Relaxed structures from a DFT study of these cases:
- MoO2Cl2 adsorbed on a full inhibitor layer of 1,2-ethanedithiol (bound by ethanedithiol → C2H5S2* + ½ H2; 3.4 per nm²) on bare TiN(100)
- the reaction MoO2Cl2 → MoO2Cl* + Cl* at a full inhibitor layer of 1,2-ethanedithiol (bound by ethanedithiol → C2H5S2* + ½ H2; 3.4 per nm²) on bare TiN(100)
- the reaction [C2H4S2]H* + MoO2Cl2 → [C2H4S2]MoO2Cl* + HCl at a full inhibitor layer of 1,2-ethanedithiol (bound by ethanedithiol → C2H5S2* + ½ H2; 3.4 per nm²) on bare TiN(100)
- MoO2Cl2 adsorbed on a full inhibitor layer of 1,2-ethanedithiol (bound by ethanedithiol → C2H5S2* + ½ H2; 3.4 per nm²), less one molecule per cell, on bare TiN(100)
- the reaction MoO2Cl2 → MoO2Cl* + Cl* at a full inhibitor layer of 1,2-ethanedithiol (bound by ethanedithiol → C2H5S2* + ½ H2; 3.4 per nm²), less one molecule per cell, on bare TiN(100)

They can include metastable forms and reference structures, such as a clean host or a free molecule. Learned potentials proposed many of the starting structures, and made any amorphous part.

A slab (C10Cl2H25MoN80O2S10Ti80, net moment 1.7 μB), relaxed in r2SCAN+rVV10 with the first 80 atoms held:
210
Lattice="13.3585 0 0 0 13.3585 0 0 0 25" pbc="T T F"
N 0 0 6
N 6.679 0 6
Ti 4.676 0.668 6
Ti 11.355 0.668 6
N 2.672 1.336 6
N 9.351 1.336 6
Ti 0.668 2.004 6
Ti 7.347 2.004 6
N 5.343 2.672 6
N 12.023 2.672 6
Ti 3.34 3.34 6
Ti 10.019 3.34 6
N 1.336 4.008 6
N 8.015 4.008 6
Ti 6.011 4.676 6
Ti 12.691 4.676 6
N 4.008 5.343 6
N 10.687 5.343 6
Ti 2.004 6.011 6
Ti 8.683 6.011 6
N 0 6.679 6
N 6.679 6.679 6
Ti 4.676 7.347 6
Ti 11.355 7.347 6
N 2.672 8.015 6
N 9.351 8.015 6
Ti 0.668 8.683 6
Ti 7.347 8.683 6
N 5.343 9.351 6
N 12.023 9.351 6
Ti 3.34 10.019 6
Ti 10.019 10.019 6
N 1.336 10.687 6
N 8.015 10.687 6
Ti 6.011 11.355 6
Ti 12.691 11.355 6
N 4.008 12.023 6
N 10.687 12.023 6
Ti 2.004 12.691 6
Ti 8.683 12.691 6
Ti 0 0 8.112
Ti 6.679 0 8.112
N 4.676 0.668 8.112
N 11.355 0.668 8.112
Ti 2.672 1.336 8.112
Ti 9.351 1.336 8.112
N 0.668 2.004 8.112
N 7.347 2.004 8.112
Ti 5.343 2.672 8.112
Ti 12.023 2.672 8.112
N 3.34 3.34 8.112
N 10.019 3.34 8.112
Ti 1.336 4.008 8.112
Ti 8.015 4.008 8.112
N 6.011 4.676 8.112
N 12.691 4.676 8.112
Ti 4.008 5.343 8.112
Ti 10.687 5.343 8.112
N 2.004 6.011 8.112
N 8.683 6.011 8.112
Ti 0 6.679 8.112
Ti 6.679 6.679 8.112
N 4.676 7.347 8.112
N 11.355 7.347 8.112
Ti 2.672 8.015 8.112
Ti 9.351 8.015 8.112
N 0.668 8.683 8.112
N 7.347 8.683 8.112
Ti 5.343 9.351 8.112
Ti 12.023 9.351 8.112
N 3.34 10.019 8.112
N 10.019 10.019 8.112
Ti 1.336 10.687 8.112
Ti 8.015 10.687 8.112
N 6.011 11.355 8.112
N 12.691 11.355 8.112
Ti 4.008 12.023 8.112
Ti 10.687 12.023 8.112
N 2.004 12.691 8.112
N 8.683 12.691 8.112
Ti 11.341 0.635 10.217
N 9.352 1.337 10.243
Ti 7.347 1.974 10.235
N 12.024 2.672 10.244
Ti 3.324 3.326 10.232
Ti 10.008 3.341 10.216
N 8.01 3.997 10.238
Ti 6.019 4.683 10.22
Ti 12.703 4.692 10.231
N 4 5.341 10.235
N 10.684 5.339 10.237
Ti 1.976 6.006 10.23
Ti 8.668 6.002 10.223
N 6.678 6.675 10.242
Ti 4.684 7.342 10.217
Ti 11.367 7.335 10.212
N 2.676 8.013 10.229
N 9.354 8.015 10.23
Ti 0.678 8.693 10.231
Ti 7.341 8.667 10.211
N 5.344 9.357 10.23
Ti 3.334 10.033 10.217
Ti 10.034 10.038 10.222
N 8.014 10.681 10.248
Ti 12.698 11.355 10.246
Ti 8.689 12.693 10.23
N 13.353 0.007 10.284
Ti 4.666 0.663 10.28
N 2.673 1.339 10.259
Ti 0.684 2.017 10.265
N 5.343 2.667 10.262
N 1.333 4.011 10.261
N 13.357 6.693 10.273
N 12.03 9.348 10.263
N 1.339 10.7 10.272
Ti 6.016 11.377 10.262
N 4.005 12.029 10.276
N 10.691 12.011 10.257
Ti 2.001 12.713 10.255
N 6.677 13.354 10.277
N 11.346 0.664 12.249
Ti 12.039 2.691 12.233
Ti 4.007 5.341 12.221
Ti 9.352 8.001 12.207
Ti 5.35 9.342 12.215
N 7.36 1.989 12.299
Ti 5.358 2.665 12.316
N 3.358 3.361 12.311
N 10.017 3.356 12.297
Ti 7.998 4.012 12.261
N 5.995 4.699 12.279
N 12.674 4.688 12.345
Ti 10.679 5.336 12.306
N 2.008 6.036 12.326
N 8.682 6.003 12.327
N 4.68 7.343 12.328
N 11.296 7.324 12.255
Ti 2.689 8.014 12.296
N 0.724 8.715 12.283
N 7.346 8.661 12.313
N 3.373 9.979 12.256
N 10.029 9.971 12.311
Ti 7.985 10.658 12.311
N 1.972 12.739 12.3
N 8.689 12.681 12.26
Ti 13.3 -0.001 12.379
N 4.683 0.665 12.411
Ti 2.646 1.388 12.359
Ti 9.388 1.376 12.415
N 0.646 2.03 12.389
Ti 6.676 6.676 12.415
Ti 13.326 6.72 12.367
Ti 12.059 9.338 12.362
Ti 1.375 10.704 12.362
N 6.002 11.333 12.415
N 12.7 11.336 12.374
Ti 3.999 12.01 12.373
Ti 6.709 13.33 12.391
Ti 1.329 4.068 12.464
Ti 10.648 11.943 12.453
O 9.609 1.504 14.316
O 10.376 11.843 14.347
S 12.735 8.206 14.567
S 2.563 11.541 14.613
S 6.597 3.255 14.657
S 1.524 4.529 14.842
H 4.602 5.439 14.765
H 4.684 9.435 14.807
S 10.591 4.972 14.936
S 6.733 6.628 14.909
H 10.376 7.817 14.945
S 2.874 7.873 14.902
H 7.183 8.92 14.934
S 8.159 9.865 14.88
Cl 12.563 0.264 14.997
S 3.104 1.597 14.968
H 0.134 2.565 14.993
H 2.973 0.238 15.142
H 9.309 5.38 15.119
S 7.466 13.245 15.053
Mo 10.001 0.001 15.27
H 6.909 2.092 15.301
H 1.655 8.346 15.276
C 5.383 5.564 15.524
C 11.289 7.661 15.526
H 5.807 11.594 15.475
C 3.921 9.216 15.563
C 0.808 3.078 15.673
C 5.841 4.203 16.012
C 11.386 6.219 16.007
C 3.167 10.469 15.956
C 6.678 11.937 16.04
H 12.427 5.894 16.075
C 1.834 2.099 16.202
H 4.986 3.629 16.377
H 4.898 6.077 16.358
H 11.218 8.332 16.386
H 4.442 8.797 16.427
C 7.618 10.793 16.354
H 1.342 1.186 16.544
H 0.212 3.428 16.522
H 2.307 10.209 16.579
H 3.83 11.087 16.569
H 6.588 4.305 16.802
H 8.518 11.163 16.846
H 2.397 2.54 17.025
H 10.921 6.096 16.987
H 7.148 10.061 17.016
H 6.333 12.383 16.976
Cl 10.061 0.005 17.584

A slab (C10H25N80S10Ti80), relaxed in r2SCAN+rVV10 with the first 80 atoms held:
205
Lattice="13.3585 0 0 0 13.3585 0 0 0 25" pbc="T T F"
N 0 0 6
N 6.679 0 6
Ti 4.676 0.668 6
Ti 11.355 0.668 6
N 2.672 1.336 6
N 9.351 1.336 6
Ti 0.668 2.004 6
Ti 7.347 2.004 6
N 5.343 2.672 6
N 12.023 2.672 6
Ti 3.34 3.34 6
Ti 10.019 3.34 6
N 1.336 4.008 6
N 8.015 4.008 6
Ti 6.011 4.676 6
Ti 12.691 4.676 6
N 4.008 5.343 6
N 10.687 5.343 6
Ti 2.004 6.011 6
Ti 8.683 6.011 6
N 0 6.679 6
N 6.679 6.679 6
Ti 4.676 7.347 6
Ti 11.355 7.347 6
N 2.672 8.015 6
N 9.351 8.015 6
Ti 0.668 8.683 6
Ti 7.347 8.683 6
N 5.343 9.351 6
N 12.023 9.351 6
Ti 3.34 10.019 6
Ti 10.019 10.019 6
N 1.336 10.687 6
N 8.015 10.687 6
Ti 6.011 11.355 6
Ti 12.691 11.355 6
N 4.008 12.023 6
N 10.687 12.023 6
Ti 2.004 12.691 6
Ti 8.683 12.691 6
Ti 0 0 8.112
Ti 6.679 0 8.112
N 4.676 0.668 8.112
N 11.355 0.668 8.112
Ti 2.672 1.336 8.112
Ti 9.351 1.336 8.112
N 0.668 2.004 8.112
N 7.347 2.004 8.112
Ti 5.343 2.672 8.112
Ti 12.023 2.672 8.112
N 3.34 3.34 8.112
N 10.019 3.34 8.112
Ti 1.336 4.008 8.112
Ti 8.015 4.008 8.112
N 6.011 4.676 8.112
N 12.691 4.676 8.112
Ti 4.008 5.343 8.112
Ti 10.687 5.343 8.112
N 2.004 6.011 8.112
N 8.683 6.011 8.112
Ti 0 6.679 8.112
Ti 6.679 6.679 8.112
N 4.676 7.347 8.112
N 11.355 7.347 8.112
Ti 2.672 8.015 8.112
Ti 9.351 8.015 8.112
N 0.668 8.683 8.112
N 7.347 8.683 8.112
Ti 5.343 9.351 8.112
Ti 12.023 9.351 8.112
N 3.34 10.019 8.112
N 10.019 10.019 8.112
Ti 1.336 10.687 8.112
Ti 8.015 10.687 8.112
N 6.011 11.355 8.112
N 12.691 11.355 8.112
Ti 4.008 12.023 8.112
Ti 10.687 12.023 8.112
N 2.004 12.691 8.112
N 8.683 12.691 8.112
N 13.357 -0.001 10.249
Ti 4.671 0.658 10.232
Ti 11.353 0.664 10.232
N 2.675 1.334 10.249
N 9.352 1.336 10.247
Ti 0.69 2.019 10.225
Ti 7.349 1.99 10.231
N 5.34 2.677 10.242
N 12.018 2.669 10.247
Ti 3.308 3.336 10.231
Ti 10.002 3.365 10.246
N 8.014 4.003 10.245
Ti 6.043 4.695 10.243
Ti 12.706 4.663 10.232
N 4.011 5.34 10.236
N 10.691 5.346 10.247
Ti 1.994 6.01 10.219
Ti 8.674 6.002 10.234
N 13.357 6.684 10.243
Ti 4.682 7.344 10.214
Ti 11.355 7.349 10.224
N 2.67 8.011 10.232
N 9.352 8.015 10.236
Ti 0.666 8.707 10.239
Ti 7.35 8.672 10.227
N 5.344 9.356 10.24
Ti 3.321 10.014 10.217
Ti 10.026 10.023 10.245
N 8.015 10.681 10.244
Ti 12.704 11.319 10.221
N 10.689 12.021 10.248
Ti 2.001 12.691 10.227
Ti 8.657 12.68 10.225
N 6.672 0.003 10.26
N 1.335 4.011 10.253
N 6.682 6.683 10.254
N 12.02 9.345 10.26
N 1.338 10.689 10.26
Ti 6.026 11.375 10.254
N 4.004 12.017 10.256
Ti 9.346 1.327 12.243
Ti 5.351 2.669 12.227
Ti 12.023 2.662 12.241
Ti 4.004 5.346 12.219
Ti 0.002 6.688 12.244
Ti 9.345 8.013 12.231
Ti 5.356 9.339 12.227
Ti 10.698 12.012 12.242
Ti 0.002 13.351 12.239
N 4.662 0.666 12.317
Ti 2.674 1.37 12.33
N 0.657 1.989 12.335
N 7.346 2.015 12.323
Ti 8.02 4.025 12.33
N 12.691 4.672 12.331
Ti 10.694 5.351 12.319
N 2.011 6.018 12.302
N 8.694 6.017 12.329
N 4.669 7.343 12.304
N 11.344 7.341 12.283
Ti 2.674 8.025 12.299
N 7.35 8.693 12.324
N 3.368 9.986 12.288
Ti 8.006 10.709 12.325
Ti 3.975 12 12.281
N 1.994 12.716 12.288
N 8.697 12.692 12.329
Ti 6.653 0.002 12.403
N 11.355 0.661 12.391
N 10.028 3.33 12.393
N 3.348 3.355 12.353
Ti 1.321 4.02 12.447
N 5.998 4.677 12.373
Ti 6.668 6.679 12.411
N 0.683 8.683 12.351
Ti 12.034 9.337 12.44
N 10.02 10.019 12.368
Ti 1.337 10.675 12.416
N 5.991 11.349 12.385
N 12.688 11.357 12.351
H 9.811 8.349 14.482
H 5.65 4.328 14.74
S 2.005 11.344 14.697
H 3.536 4.204 14.803
H 5.629 11.117 14.787
S 6.799 0.587 14.857
H 4.474 1.186 14.879
S 1.117 4.163 14.858
S 11.306 5.653 14.902
S 6.792 7.209 14.855
S 2.712 7.597 14.888
S 12.144 8.889 14.875
S 3.113 1.205 15.015
S 8.011 4.059 14.995
S 8.005 10.765 14.99
H 7.831 2.715 15.162
H 1.396 7.524 15.193
H 7.788 9.431 15.153
C 10.494 8.282 15.341
H 10.787 4.573 15.515
H 4.068 9.409 15.54
C 2.782 3.987 15.563
C 6.332 4.5 15.573
C 6.347 11.254 15.598
C 10.422 6.885 15.924
C 3.126 9.029 15.942
C 6.24 5.936 16.047
H 9.374 6.586 16.009
C 2.067 10.114 16.038
H 10.075 8.967 16.082
C 6.32 12.683 16.092
C 3.024 2.622 16.172
H 1.074 9.675 16.166
H 5.193 6.131 16.301
H 6.09 3.811 16.385
H 2.884 4.739 16.353
H 6.107 10.567 16.413
H 5.297 12.895 16.421
H 3.964 2.595 16.731
H 2.214 2.378 16.86
H 10.906 6.855 16.901
H 3.328 8.617 16.934
H 2.283 10.695 16.94
H 6.987 12.802 16.948
H 6.835 6.069 16.954

A slab (C10Cl2H25MoN80O2S10Ti80), relaxed in r2SCAN+rVV10 with the first 80 atoms held:
210
Lattice="13.3585 0 0 0 13.3585 0 0 0 25" pbc="T T F"
N 0 0 6
N 6.679 0 6
Ti 4.676 0.668 6
Ti 11.355 0.668 6
N 2.672 1.336 6
N 9.351 1.336 6
Ti 0.668 2.004 6
Ti 7.347 2.004 6
N 5.343 2.672 6
N 12.023 2.672 6
Ti 3.34 3.34 6
Ti 10.019 3.34 6
N 1.336 4.008 6
N 8.015 4.008 6
Ti 6.011 4.676 6
Ti 12.691 4.676 6
N 4.008 5.343 6
N 10.687 5.343 6
Ti 2.004 6.011 6
Ti 8.683 6.011 6
N 0 6.679 6
N 6.679 6.679 6
Ti 4.676 7.347 6
Ti 11.355 7.347 6
N 2.672 8.015 6
N 9.351 8.015 6
Ti 0.668 8.683 6
Ti 7.347 8.683 6
N 5.343 9.351 6
N 12.023 9.351 6
Ti 3.34 10.019 6
Ti 10.019 10.019 6
N 1.336 10.687 6
N 8.015 10.687 6
Ti 6.011 11.355 6
Ti 12.691 11.355 6
N 4.008 12.023 6
N 10.687 12.023 6
Ti 2.004 12.691 6
Ti 8.683 12.691 6
Ti 0 0 8.112
Ti 6.679 0 8.112
N 4.676 0.668 8.112
N 11.355 0.668 8.112
Ti 2.672 1.336 8.112
Ti 9.351 1.336 8.112
N 0.668 2.004 8.112
N 7.347 2.004 8.112
Ti 5.343 2.672 8.112
Ti 12.023 2.672 8.112
N 3.34 3.34 8.112
N 10.019 3.34 8.112
Ti 1.336 4.008 8.112
Ti 8.015 4.008 8.112
N 6.011 4.676 8.112
N 12.691 4.676 8.112
Ti 4.008 5.343 8.112
Ti 10.687 5.343 8.112
N 2.004 6.011 8.112
N 8.683 6.011 8.112
Ti 0 6.679 8.112
Ti 6.679 6.679 8.112
N 4.676 7.347 8.112
N 11.355 7.347 8.112
Ti 2.672 8.015 8.112
Ti 9.351 8.015 8.112
N 0.668 8.683 8.112
N 7.347 8.683 8.112
Ti 5.343 9.351 8.112
Ti 12.023 9.351 8.112
N 3.34 10.019 8.112
N 10.019 10.019 8.112
Ti 1.336 10.687 8.112
Ti 8.015 10.687 8.112
N 6.011 11.355 8.112
N 12.691 11.355 8.112
Ti 4.008 12.023 8.112
Ti 10.687 12.023 8.112
N 2.004 12.691 8.112
N 8.683 12.691 8.112
Ti 11.332 0.633 10.23
Ti 4.682 0.663 10.231
N 2.674 1.333 10.243
Ti 0.678 2.003 10.226
Ti 7.368 1.976 10.227
N 5.342 2.674 10.239
Ti 3.302 3.334 10.234
Ti 9.997 3.348 10.238
N 1.329 4.01 10.248
Ti 6.037 4.692 10.23
Ti 12.697 4.671 10.222
N 4.009 5.338 10.231
N 10.684 5.342 10.244
Ti 1.998 6.016 10.211
Ti 8.671 5.995 10.227
N 6.68 6.679 10.249
N 13.357 6.684 10.239
Ti 4.685 7.344 10.211
Ti 11.354 7.347 10.234
N 2.675 8.016 10.227
N 9.355 8.021 10.241
Ti 0.675 8.706 10.233
Ti 7.351 8.664 10.232
N 5.346 9.357 10.238
N 12.025 9.352 10.247
Ti 3.325 10.02 10.239
Ti 10.033 10.059 10.235
N 8.02 10.682 10.249
Ti 6.04 11.373 10.224
N 4.01 12.023 10.247
Ti 1.99 12.699 10.249
N 6.684 -0.001 10.262
N 13.352 0.001 10.263
N 9.356 1.335 10.27
N 12.014 2.666 10.254
N 8.009 3.996 10.252
N 1.335 10.696 10.26
Ti 12.694 11.351 10.268
N 10.689 12.019 10.265
Ti 8.682 12.693 10.25
Ti 5.33 2.662 12.221
Ti 4.004 5.343 12.214
Ti 0.008 6.669 12.239
Ti 9.347 8.005 12.222
Ti 5.344 9.338 12.223
Ti 4.024 12.03 12.249
Ti 0.001 0.019 12.347
N 4.671 0.676 12.326
N 11.35 0.675 12.261
Ti 2.657 1.371 12.327
N 0.66 2.02 12.3
N 7.343 1.997 12.294
Ti 12.018 2.688 12.252
N 10.018 3.358 12.309
Ti 7.983 4.005 12.329
N 5.991 4.673 12.327
N 12.666 4.686 12.311
Ti 10.684 5.359 12.33
N 2.015 6.019 12.285
N 8.678 6.008 12.315
N 4.679 7.342 12.306
N 11.353 7.339 12.337
Ti 2.675 8.02 12.289
N 0.693 8.671 12.328
N 7.35 8.675 12.331
Ti 12.05 9.314 12.341
N 10.017 9.984 12.32
Ti 7.986 10.68 12.328
N 6.005 11.336 12.322
N 2.013 12.708 12.342
N 3.344 3.364 12.369
Ti 1.319 4.021 12.417
Ti 6.665 6.675 12.416
N 3.371 10.017 12.367
Ti 1.391 10.669 12.369
N 12.709 11.355 12.387
N 8.681 12.688 12.37
Ti 6.677 0.006 12.45
Ti 9.374 1.345 12.454
Ti 10.663 11.996 12.611
O 10.824 11.858 14.384
H 5.177 4.357 14.571
Cl 9.714 1.564 14.749
H 10.041 8.077 14.7
S 6.234 0.141 14.844
Cl 13.09 0.426 14.801
S 0.721 4.369 14.762
S 2.859 7.501 14.836
S 3.142 1.571 14.937
S 6.855 6.938 14.896
S 12.268 9.049 14.885
S 8.144 10.276 14.935
S 1.573 11.077 14.928
H 7.06 2.365 14.986
S 7.46 3.677 15.021
S 10.47 5.299 14.979
H 9.205 5.795 15.053
H 7.395 9.144 15.062
H 1.584 7.289 15.226
Mo 12.493 11.414 15.247
H 2.937 0.311 15.373
C 5.829 4.369 15.45
H 3.989 9.515 15.368
C 10.814 8.094 15.473
H 3 4.324 15.609
H 12.339 6.534 15.646
H 8.49 12.949 15.554
C 2.038 3.92 15.937
C 11.276 6.683 15.85
C 3.207 8.953 15.884
C 7.488 12.759 15.939
C 5.96 5.775 15.989
H 1.136 1.975 16.233
C 2.126 2.426 16.199
H 5.399 3.705 16.205
H 4.958 6.172 16.175
C 1.986 9.803 16.176
H 6.201 11.028 16.159
C 7.262 11.28 16.182
H 10.386 8.616 16.328
H 1.11 9.18 16.358
H 3.628 8.572 16.818
H 1.79 4.41 16.881
H 6.505 5.764 16.935
H 11.125 6.5 16.915
O 12.516 11.46 16.915
H 7.401 13.291 16.889
H 2.649 2.238 17.14
H 2.171 10.383 17.083
H 7.682 10.982 17.145

A slab (C10Cl2H25MoN80O2S10Ti80, net moment 0.8 μB), relaxed in r2SCAN+rVV10 with the first 80 atoms held:
210
Lattice="13.3585 0 0 0 13.3585 0 0 0 25" pbc="T T F"
N 0 0 6
N 6.679 0 6
Ti 4.676 0.668 6
Ti 11.355 0.668 6
N 2.672 1.336 6
N 9.351 1.336 6
Ti 0.668 2.004 6
Ti 7.347 2.004 6
N 5.343 2.672 6
N 12.023 2.672 6
Ti 3.34 3.34 6
Ti 10.019 3.34 6
N 1.336 4.008 6
N 8.015 4.008 6
Ti 6.011 4.676 6
Ti 12.691 4.676 6
N 4.008 5.343 6
N 10.687 5.343 6
Ti 2.004 6.011 6
Ti 8.683 6.011 6
N 0 6.679 6
N 6.679 6.679 6
Ti 4.676 7.347 6
Ti 11.355 7.347 6
N 2.672 8.015 6
N 9.351 8.015 6
Ti 0.668 8.683 6
Ti 7.347 8.683 6
N 5.343 9.351 6
N 12.023 9.351 6
Ti 3.34 10.019 6
Ti 10.019 10.019 6
N 1.336 10.687 6
N 8.015 10.687 6
Ti 6.011 11.355 6
Ti 12.691 11.355 6
N 4.008 12.023 6
N 10.687 12.023 6
Ti 2.004 12.691 6
Ti 8.683 12.691 6
Ti 0 0 8.112
Ti 6.679 0 8.112
N 4.676 0.668 8.112
N 11.355 0.668 8.112
Ti 2.672 1.336 8.112
Ti 9.351 1.336 8.112
N 0.668 2.004 8.112
N 7.347 2.004 8.112
Ti 5.343 2.672 8.112
Ti 12.023 2.672 8.112
N 3.34 3.34 8.112
N 10.019 3.34 8.112
Ti 1.336 4.008 8.112
Ti 8.015 4.008 8.112
N 6.011 4.676 8.112
N 12.691 4.676 8.112
Ti 4.008 5.343 8.112
Ti 10.687 5.343 8.112
N 2.004 6.011 8.112
N 8.683 6.011 8.112
Ti 0 6.679 8.112
Ti 6.679 6.679 8.112
N 4.676 7.347 8.112
N 11.355 7.347 8.112
Ti 2.672 8.015 8.112
Ti 9.351 8.015 8.112
N 0.668 8.683 8.112
N 7.347 8.683 8.112
Ti 5.343 9.351 8.112
Ti 12.023 9.351 8.112
N 3.34 10.019 8.112
N 10.019 10.019 8.112
Ti 1.336 10.687 8.112
Ti 8.015 10.687 8.112
N 6.011 11.355 8.112
N 12.691 11.355 8.112
Ti 4.008 12.023 8.112
Ti 10.687 12.023 8.112
N 2.004 12.691 8.112
N 8.683 12.691 8.112
Ti 11.333 0.637 10.23
Ti 4.682 0.663 10.232
N 2.674 1.333 10.244
Ti 0.678 2.002 10.229
Ti 7.369 1.978 10.228
N 5.342 2.674 10.24
Ti 3.302 3.334 10.234
Ti 9.997 3.348 10.238
N 1.329 4.01 10.249
Ti 6.037 4.692 10.23
Ti 12.697 4.67 10.222
N 4.009 5.338 10.232
N 10.684 5.343 10.244
Ti 1.999 6.016 10.211
Ti 8.671 5.995 10.227
N -0.001 6.684 10.238
N 6.68 6.679 10.249
Ti 4.685 7.345 10.211
Ti 11.356 7.349 10.233
N 2.676 8.016 10.227
N 9.355 8.019 10.239
Ti 0.675 8.705 10.232
Ti 7.35 8.666 10.231
N 5.345 9.357 10.238
N 12.024 9.352 10.241
Ti 3.324 10.019 10.242
Ti 10.03 10.055 10.234
N 8.02 10.683 10.248
Ti 6.04 11.372 10.222
N 4.01 12.023 10.247
Ti 1.991 12.7 10.248
N 6.684 0 10.261
N 13.353 0.001 10.259
N 9.356 1.335 10.271
N 12.014 2.666 10.252
N 8.009 3.997 10.252
N 1.336 10.696 10.258
Ti 12.697 11.349 10.275
N 10.689 12.02 10.274
Ti 8.68 12.695 10.251
Ti 5.329 2.662 12.222
Ti 12.019 2.688 12.25
Ti 4.004 5.344 12.214
Ti 0.01 6.668 12.236
Ti 9.345 8.006 12.22
Ti 5.344 9.339 12.224
Ti 4.025 12.031 12.248
Ti 0.003 0.016 12.335
N 4.67 0.677 12.327
N 11.353 0.671 12.268
Ti 2.655 1.369 12.325
N 0.66 2.019 12.308
N 7.344 1.998 12.298
N 10.019 3.36 12.311
Ti 7.985 4.006 12.33
N 5.992 4.673 12.329
N 12.667 4.686 12.31
Ti 10.686 5.363 12.328
N 2.016 6.019 12.287
N 8.678 6.009 12.316
N 4.68 7.342 12.307
N 11.351 7.34 12.337
Ti 2.676 8.02 12.288
N 0.691 8.669 12.326
N 7.349 8.676 12.331
Ti 12.045 9.315 12.327
N 10.018 9.988 12.319
Ti 7.988 10.682 12.327
N 6.004 11.337 12.32
N 2.015 12.706 12.346
Ti 6.681 0.006 12.446
N 3.344 3.365 12.367
Ti 1.32 4.021 12.415
Ti 6.666 6.677 12.412
N 3.371 10.018 12.375
Ti 1.39 10.667 12.36
N 12.711 11.352 12.396
N 8.682 12.689 12.375
Ti 9.374 1.345 12.455
Ti 10.66 12.002 12.549
O 10.819 11.853 14.378
H 5.19 4.371 14.582
S 6.226 0.135 14.843
Cl 13.112 0.394 14.824
Cl 9.723 1.563 14.756
S 0.712 4.384 14.767
S 2.865 7.508 14.841
H 10.021 8.116 14.782
S 3.165 1.628 14.931
S 6.864 6.95 14.896
S 12.272 9.023 14.872
S 8.136 10.28 14.935
S 1.522 11.049 14.948
H 7.07 2.378 14.991
S 7.473 3.687 15.028
S 10.472 5.325 14.981
H 9.201 5.81 15.045
H 7.389 9.146 15.063
H 1.603 7.237 15.237
Mo 12.435 11.42 15.242
H 3.066 0.375 15.414
H 3.95 9.534 15.405
C 5.843 4.382 15.46
C 10.823 8.115 15.524
H 2.98 4.371 15.649
H 8.483 12.955 15.553
H 12.311 6.528 15.79
C 11.239 6.692 15.914
C 3.174 8.954 15.91
C 7.482 12.762 15.941
C 2.02 3.944 15.956
C 5.978 5.788 15.998
H 1.154 1.982 16.237
C 2.135 2.45 16.203
H 5.413 3.719 16.215
H 4.978 6.185 16.191
C 1.94 9.784 16.205
H 6.205 11.027 16.178
C 7.264 11.283 16.19
H 10.444 8.663 16.386
H 1.073 9.146 16.38
H 3.594 8.572 16.843
H 1.747 4.416 16.903
H 6.532 5.777 16.939
O 12.353 11.447 16.912
H 7.396 13.296 16.89
H 10.999 6.501 16.96
H 2.664 2.264 17.141
H 2.117 10.363 17.114
H 7.695 10.989 17.15
